Computed values

[vdW-DF2] aniline adsorbed on Pt(111), with a quarter layer of O in fcc hollows (2×2), molecularly adsorbed at 0.94 per nm² (remark: a bond of the surface opens): shortest bond from adsorbate C to surface O = 1.42 Å